{"compound": "BaSr2SnO5", "space_group": "Immm", "method": "r2SCAN meta-GGA", "electron density of states mass [m_e]": 0.39, "effective density of conduction states at 300 K [per cm³]": 6.1e+18, "distance to the next conduction band [eV]": 1.54, "hole mass [m_e]": 2.1, "hole density of states mass [m_e]": 5.4, "effective density of valence states at 300 K [per cm³]": 3.1e+20}
{"compound": "NaGdMgWO6", "space_group": "P21", "method": "r2SCAN meta-GGA", "electron density of states mass [m_e]": 3.1, "effective density of conduction states at 300 K [per cm³]": 1.4e+20, "distance to the next conduction band of its spin [eV]": 0.06, "hole mass [m_e]": 7.4, "hole density of states mass [m_e]": 7.3, "effective density of valence states at 300 K [per cm³]": 4.9e+20}